Crystal  Functional  Remark  Energy of the substitutional Be above the most stable state of Be there [eV]  Energy of the pair of substitutional Be and a vacancy on Rh sites above the most stable state of Be there [eV]  Energy of the Be interstitial or interstitialcy above the most stable state of Be there [eV]
Be diffusion in bulk fcc Rh  RPBE  the same calculation in r2SCAN missed its lab check  0.00  1.68  1.21